- fcc NbH₂: rev-vdW-DF2 closest H–H separation 2.274 Å, shortest H-Nb interatomic distance 1.969 Å, closest Nb–Nb separation 3.216 Å